First-principles data

Crystal & Symmetry & System & Functional & Remark & Result & experimental value \\
\hline
BaSr3Zn2 & C2/m & neutral H interstitial, 36-atom cell, from the pure elements & DFT-PBEsol & - & energy of formation -0.72 eV & - \\
cubic Rb2NaTlF6 & No. 225 & Sn_Tl defect, 1/4 substitution & DFT-HSE06 & doubtful & cell spin magnetic moment 0.000 Bohr magnetons; max. atomic spin moment ms 0.000 Bohr magnetons & - \\
AlPS3Se & P1 & Co substituting for Al, 1 in 6 & DFT-PBEsol & - & calculated largest spacing between adjacent energy levels near the Fermi level 0.357 eV; calculated HOMO-LUMO gap 0.059 eV & - \\
TaMoCN & P-3m1 & neutral O interstitial, 32-atom cell & MVS & - & density of electronic states g(E) within roughly 0.4 eV on either side of the Fermi level 0.337 states/eV per atom & - \\
orthorhombic Mn6FeCo5 & No. 71 & - & PET-OMat-S (machine-learned potential) & - & B0 153 GPa & - \\
monoclinic SnSi2Ge3 & No. 9 & Pb_Sn defect, 1/6 substitution & DFT-r2SCAN & - & a 7.021 Å; b-axis length 12.19 Å; cell length c 7.000 Å; ⟨d⟩ from the doped site to its 4 NNs 2.677 Å; atomic volume change ΔΩ/Ω0 0.453 % & - \\
Rh2O3(II)-type Fe2O3 & - & (100) slab, 10.3-Å-thick slab & DFT-r2SCAN & - & WF 5.01 eV & Fe2O3 (R-3c): work function 5.4 eV \\
monoclinic TaW5 & No. 12 & - & DFT-HSE06 & - & calculated bandgap energy 0.00 eV & - \\